Formula & Method & Remark & Mean Born charge of In [e] & Mean Born charge of Mg [e] & Mean Born charge of O [e] \\
\hline
non-crystalline (In2O3)0.818(MgO)0.182 & r2SCAN+rVV10 & a learned potential made the glass & 3.21 & 2.03 & -2.14 \\